DFT results

Compound; Space group; System; Theory; Remark; Result
Mn2Co4GeSb; R-3m; -; LDA; doubtful; "D(E) averaged from about 0.2 eV below to about 0.2 eV above E_F 0.697 states/eV per atom; spin polarization near E_F -24.94 %"
MoSe8Ta2W; #25; ε_biax = +3.6% in the (010) plane; r2SCAN+rVV10; -; V/N 22.8 Å^3/atom
Re2SSeTe2; #156; -; LDA; -; V/N 20.1 Å^3/atom
AlBN2; #156; -; PBEsol; -; harmonic average of the effective mass of holes over crystal directions 0.954 m0
AlCu2InO4; #166; uniaxial [0001] strain of +3%, laterally clamped; PBEsol; -; "mean NN distance 1.931 Å; distance from copper to the closest atom in its first coordination shell 1.879 Å; first-shell Cu bond distance (max.) 1.889 Å"
Si2TaTi; #47; -; PET-MAD-S 1.6 (machine-learned potential); -; frequency of the lowest Γ-point optical mode (negative values denote imaginary frequencies) -75.33 cm-1
GeSi3O8; Immm; -; PBE0@PBE; -; calculated band gap 6.64 eV
HgAsNI2; Amm2; at 3 GPa; HSE06@PBE; -; calculated band gap 1.64 eV